First-principles data

When the B interstitial (B$_{\mathrm{i}}$) in Zr [P6$_3$/mmc, no. 194] (ground-state site, B–Zr coordination number 6, boron uptake from B$_2$H$_6$ with H$_2$ evolution) is calculated with PBEsol on rescaled r2SCAN geometries (remark: the same calculation in r2SCAN missed its lab check on heats of solution), the energy of solution ΔE$_{sol}$ (ZPE not included) is -0.39 eV and the ΔE$_{sol}$ (with r2SCAN ZPE correction) is -0.73 eV. We ran r²SCAN on the Br interstitial (Br$_{\mathrm{i}}$) in AlCo [Pm$\bar{3}$m, no. 221] (most favorable position, Br surrounded by 4 Co and 2 Al atoms, supplied by HBr decomposition with H$_2$ evolution) (remark: not checked against measurements; run without spin, though r2SCAN would give the crystal moments; the small cell strains the interstitial, raising its energy) and found that its energy of solution ΔE$_{sol}$ (ZPE not included) is 11.07 eV and its dissolution energy including zero-point vibrational energy is 11.09 eV. We ran r²SCAN on Ti_i in Si-rich a-SiN:H with 13 at.% H (q = +2, E$_F$ = E$_g$/2 above the VBM, average of the lowest-energy sites of all cells) (remark: not checked against measurements; the glass is a bond-switching model) and found that its solution energy relative to bulk Ti is 1.56 eV and its solution energy relative to a free Ti atom is -3.08 eV. When Mg replacing Ir (Mg$_{\mathrm{Ir}}$) in AlIr [Pm$\bar{3}$m, no. 221] is calculated with r²SCAN (remark: not checked against measurements; the ideal crystal is unstable in this method), the Mg impurity formation energy, referenced to bulk Mg and bulk Ir is 1.94 eV.